First-principles data

G₀W₀@r2SCAN gives tetragonal Cd$_2$Pt$_3$ (P4/m, tetragonal) an excited-electron lifetime at 2 eV from one-shot GW of 9.7 fs, an inelastic mean free path of electrons at 2 eV from one-shot GW of 9.4 nm, an inelastic mean free path of electrons at 5 eV from one-shot GW of 3.65 nm, a hot-hole lifetime at 2 eV (G0W0) of 4.0 fs and a hole IMFP at 2 eV (G0W0) of 0.9 nm.

DFT-r2SCAN predicts that tetragonal Mg$_2$BaF$_6$ (P4/mmm, tetragonal) has a shear modulus of 29 GPa and an elastic modulus of 77 GPa.

strained cells' stresses (r2SCAN+rVV10) gives rhombohedral ordered Cd$_{0.5}$Zn$_{0.5}$Se$_{0.5}$S$_{0.5}$ (R3m, rhombohedral) a longitudinal elastic modulus (AMSET input) of 91 GPa.

r2SCAN+U gives Cu2NiTeO6 (Ibca) (temperature: 300) a four-phonon scattering fraction for heat-carrying modes at 300 K from the Boltzmann transport equation with r2SCAN+U of 22.6 % and a Λ$_{50}$ (r2SCAN+U phonon BTE, 300 K) of 6.6 nm.